DFT results

## Sr2Cu2ZnO2S2 [I4/mmm], (101)-oriented surface, ZnO termination above S and, on the other side, S termination above Cu
r2SCAN results
avg. surface energy γs: 0.83 J/m2
energy separation of unfilled surface states below the conduction-band bottom: 0.18 eV
mean tensile surface stress τ (in-plane average): 1.2 N/m

## Pt2AuAl [P4/mmm], (001) surface, ending in Au over Pt and, on the other side, ending in Pt over Al
r2SCAN results
avg. surface energy γs: 1.24 J/m2
mean tensile surface stress τ (in-plane average): 3.0 N/m

## NbRu [P4/mmm], (100) surface, ending in Nb over Ru and, on the other side, ending in Ru over Nb
r2SCAN results
avg. surface energy γs: 2.52 J/m2
mean tensile surface stress τ (in-plane average): 1.2 N/m

## RbW3Cl9 [P-3], (10-10)-oriented surface, 2 Cl termination above Cl
r2SCAN+U results
avg. surface energy γs: 0.079 J/m2
mean tensile surface stress τ (in-plane average): 0.1 N/m

## FePd2 [I4/mmm], (101)-oriented surface, Pd termination above Pd and, on the other side, Fe termination above Pd
r2SCAN results
avg. surface energy γs: 1.87 J/m2
mean tensile surface stress τ (in-plane average): 1.6 N/m

## Co(VO)2(PO4)2 [P2_1/c], (010)-oriented surface, O termination above V and, on the other side, P termination above CoO4
r2SCAN+U results
avg. surface energy γs: 1.28 J/m2
mean tensile surface stress τ (in-plane average): 0.8 N/m

## τ-Co23B6, (100)-oriented surface, 2 Co termination above B and, on the other side, B termination above 4 Co
r2SCAN results
avg. surface energy γs: 2.71 J/m2
mean tensile surface stress τ (in-plane average): 1.0 N/m

## ordered Mg0.2Hg0.8S [I-4m2], (001)-oriented surface, half a plane of Hg termination above S, Hg, S, Hg, S and Mg and, on the other side, half a plane of Hg termination above S, Hg, S and Mg
r2SCAN+rVV10 results
avg. surface energy γs: 0.31 J/m2
mean tensile surface stress τ (in-plane average): 0.2 N/m